{"formula": "SiSe2", "sg": "Ibam", "case": "-0.75% uniaxial strain along [100]", "xc": "SCAN0", "calculated VBM–CBM gap [eV]": 3.79, "experimental value": "unstrained SiSe2 (phase not stated): band gap = 2.4 eV"}
{"formula": "tetragonal La5Cd2Sn", "sg": "No. 140", "xc": "HSE06 hybrid DFT", "remark": "doubtful: it includes the strain energy of another functional's geometry", "ΔHf [eV atom⁻¹]": -0.44}
{"formula": "tetragonal WMn2Ge", "sg": "No. 123", "case": "biaxially strained by +2.25% in the (001) plane", "xc": "r2SCAN meta-GGA", "electronic density of states near the Fermi level (within about 0.2 eV) [states/eV per atom]": 0.329, "Fermi velocity averaged over the Fermi surface [10⁵ m/s]": 3.931, "energy relative to the unstrained structure [meV/atom]": 18.26, "average in-plane stress (σxx + σyy)/2 (tensile > 0) [GPa]": 10.18}
{"formula": "tetragonal K3SeO4F", "sg": "No. 140", "xc": "SevenNet-l3i5 (machine-learned potential)", "volume [Å3/atom]": 18.0}
{"formula": "WAl5", "sg": "R32", "xc": "EAM (force field)", "remark": "doubtful: it relaxed to a cell whose proportions differ from the given one's by over 8%", "volume [Å3/atom]": 17.0}
{"formula": "2H-YCuO2", "case": "biaxially strained by -4.5% in the (0001) plane", "xc": "r2SCANh", "calculated lowest direct band-gap energy E_dir [eV]": 3.810, "median optical transition energy [eV]": 8.252}
{"formula": "monoclinic Cs4NiO4", "sg": "No. 12", "xc": "r2SCAN meta-GGA", "first-shell ⟨d⟩ at the Cs site [angstrom]": 3.020}
{"formula": "orthorhombic ordered AlAs0.8Sb0.2", "sg": "No. 44", "case": "biaxially strained by +2.4% in the (001) plane", "xc": "GFN1-xTB (tight binding)", "volume [Å3/atom]": 22.7}
{"formula": "rhombohedral Pb2SnCdTe4", "sg": "No. 166", "xc": "SevenNet-0 (machine-learned potential)", "elastic constant C44 [GPa]": 21.45, "isotropic Poisson ratio (VRH)": 0.322, "aggregate compressional wave velocity VP [km/s]": 2.919, "transverse acoustic velocity vT in polycrystalline form [km/s]": 1.494, "Debye temperature ΘD from the average sound velocity [K]": 155.4}
{"formula": "tetragonal Sr2YO3F", "sg": "No. 129", "xc": "r2SCAN meta-GGA", "ΔHf [eV atom⁻¹]": -3.48}
{"formula": "Lu2OS2", "sg": "P21/c", "xc": "r2SCAN meta-GGA", "ΔHf [eV atom⁻¹]": -2.88}
{"formula": "monoclinic CsUO3Br", "sg": "No. 11", "case": "under uniaxial strain of +2% in the [010] direction", "xc": "HSE06 hybrid DFT", "calculated VBM–CBM gap [eV]": 3.54}
{"formula": "triclinic Zr2Mo3WO16", "sg": "No. 1", "xc": "DFT (PBEsol)", "calculated lowest direct band-gap energy E_dir [eV]": 3.016}
{"formula": "TaVSi6C8", "sg": "Pm", "case": "+3% uniaxial strain along [100], other dimensions held", "xc": "DFT (PBEsol)", "reflectivity at 589 nm [%]": 31.81, "index of refraction n for 589 nm light": 3.367, "extinction coefficient k at 589 nm": 0.826, "index of refraction n for 193 nm light": 2.963, "extinction coefficient k at 193 nm": 2.058}
{"formula": "tetragonal Mn2Ru4SiGe", "sg": "No. 123", "xc": "HSE06 hybrid DFT", "transverse acoustic velocity vT in polycrystalline form [km/s]": 3.761, "Debye temperature ΘD from the average sound velocity [K]": 528.5}
{"formula": "orthorhombic Zr3NbSi2", "sg": "No. 63", "xc": "DFT (PBEsol)", "volume [Å3/atom]": 18.0}